DFT results

According to LDA, a parallel bilayer of MoSi2N4 in AbBcBbA BcCaCcB stacking (at +4% biaxial strain, sites lettered from the bottom, anions in capitals) (remark: not checked against measurements) has a d_int (distance between the layers' facing atomic planes) of 2.945 angstrom, an electrostatic potential jump from the vacuum below to the vacuum above of 226.1 mV, an interlayer shear mode of rigid layers of 20.2 cm^-1, a layer-breathing mode (LBM) frequency for rigid layers of 29.9 cm^-1 and an average electrostatic potential at the top-layer atoms relative to the bottom-layer atoms of 221.1 mV.
According to optB86b-vdW, a bilayer of α-In2Se3-type Ga2Te3 (fourfold side down) on α-In2Se3-type Ga2Te3 (fourfold side up) in AcBbA BaAcB stacking (stacking listed bottom to top, anions in uppercase) (remark: not checked against measurements; rough, as the gap is nearly or fully closed; a layer's own planes slip at some shifts, so it may keep its form only by symmetry; sensitive to the choice of valence shells) has a d_int (distance between the layers' facing atomic planes) of 3.435 angstrom.